Calculated properties

Calculations on Sr<sub>3</sub>Ca<sub>3</sub>Ag<sub>4</sub> (space group Amm2) with DFT-r2SCAN yield an average Bader charge of Sr of 1.24 e, an average Bader charge of Ca of 0.93 e and an average Bader charge of Ag of -1.63 e.
Calculations on Ti<sub>4</sub>MoBi (space group C2/m) with DFT-r2SCAN yield a Fermi-level density of states g(E<sub>F</sub>) in the presence of SOC of 0.54 per eV per atom.
With DFT-HSE06, we obtain for CdZnTe<sub>2</sub> (space group I-42d) a theoretical smallest valence-to-conduction band separation at the same k-point of 1.88 eV, a theoretical electronic band gap E<sub>g</sub> with SOC included of 1.58 eV and a theoretical lowest direct bandgap including spin-orbit interaction of 1.58 eV.
Calculations on VRh<sub>2</sub>Pt (space group Ama2) with DFT-r2SCAN yield an imaginary dielectric function ε<sub>2</sub> (interband only) at 0.5 eV of 74, an imaginary dielectric function ε<sub>2</sub> (interband only) at 0.75 eV of 55, an imaginary dielectric function ε<sub>2</sub> (interband only) at 1 eV of 49, an imaginary dielectric function ε<sub>2</sub> (interband only) at 1.25 eV of 49, an imaginary dielectric function ε<sub>2</sub> (interband only) at 1.5 eV of 56 and an imaginary dielectric function ε<sub>2</sub> (interband only) at 2 eV of 68.
Calculations on CsSbCl<sub>6</sub> (caesium hexachloroantimonate) (space group C2/c) with r²SCAN+rVV10 yield a stiffness matrix element C<sub>11</sub> of 27.2 GPa, a stiffness matrix element C<sub>12</sub> of 7.6 GPa, a stiffness matrix element C<sub>13</sub> of 9.1 GPa, a stiffness matrix element C<sub>22</sub> of 21.7 GPa, a stiffness matrix element C<sub>23</sub> of 8.3 GPa and a stiffness matrix element C<sub>33</sub> of 27.8 GPa.
Calculations on Cd<sub>3</sub>O<sub>2</sub>S (space group Cc) with DFT-r2SCAN yield an average Bader charge of Cd of 1.12 e, an average Bader charge of O of -1.20 e and an average Bader charge of S of -0.94 e.
With DFT-HSE06, we obtain for Na<sub>4</sub>FeCl<sub>6</sub>F (space group F-43m) a maximum absolute local magnetic moment on Fe (atomic-sphere integration) of 4.15 μB.
Calculations on La<sub>4</sub>PtAu<sub>3</sub> (space group Pmm2) with DFT-r2SCAN yield a ρλ product along the least favorable axis of 15.9 ×10⁻¹⁶ Ω m².
Calculations on YSc<sub>2</sub>S<sub>3</sub> (space group Immm) with DFT-r2SCAN yield a spectral reflectance R(λ) at 450 nm of 27 %, a spectral reflectance R(λ) at 550 nm of 63 %, a spectral reflectance R(λ) at 633 nm of 78 % and a spectral reflectance R(λ) at 650 nm of 80 %.
With DFT-r2SCAN, we obtain for La<sub>3</sub>Ge<sub>3</sub>Si (space group Imm2) a La 5d electron count per atom (filled states) of 2.2, a band center ε_5d − E<sub>F</sub> of occupied La states of -2.00 eV, a La 4f electron count per atom (filled states) of 0.1, a band center ε_4f − E<sub>F</sub> of occupied La states of -1.59 eV, a Ge 4s electron count per atom (filled states) of 1.3 and a band center ε_4s − E<sub>F</sub> of occupied Ge states of -8.68 eV.
With DFT-r2SCAN, we obtain for Sr2NiCuSn4 (space group Amm2) a ΔE<sub>f</sub> of -0.49 eV per atom.
With DFT-r2SCAN, we obtain for TiPt<sub>6</sub>Zn<sub>5</sub> (space group C2/m) a real part of the dielectric constant at a wavelength of 633 nm of 3.9 and an Im(ε) at 633 nm of 24.
Calculations on RbCuMnCl<sub>5</sub> (space group C2/c) with r²SCAN+U+rVV10 yield a magnetization of 0.23 T.
Calculations on C<sub>12</sub>H<sub>9</sub>BrClN<sub>3</sub>O<sub>3</sub> (space group Cc) with r²SCAN+rVV10 yield a modulus of the chlorine nuclear quadrupole coupling e²Qq/h of 71.4 MHz and a maximum chlorine nuclear quadrupole resonance (NQR) frequency of 36.0 MHz.
Calculations on RbMnSn2Br8 (space group P-1) with r²SCAN+U+rVV10 yield a g(E<sub>F</sub>) of 0.16 per eV per atom.
Calculations on La<sub>2</sub>Pt<sub>4</sub>Al<sub>3</sub>Sn (space group P-4m2) with DFT-r2SCAN yield a ΔE<sub>f</sub> of -1.15 eV per atom.